Simulation summary

At the RPBE on r²SCAN geometries level, diffusion of interstitial Sb in niobium carbide (space group Fm3̄m) (remark: not checked against measurements; the ideal crystal is unstable in this method) shows a relative energy of the true interstitial configuration, referenced to the most stable configuration with the atom on a host site of 3.09 eV. According to RPBE on r²SCAN geometries, diffusion of interstitial Os in palladium silicide (space group P6̄2m) (remark: not checked against measurements) has a relative energy of the true interstitial configuration, referenced to the most stable configuration with the atom on a host site of 0.28 eV.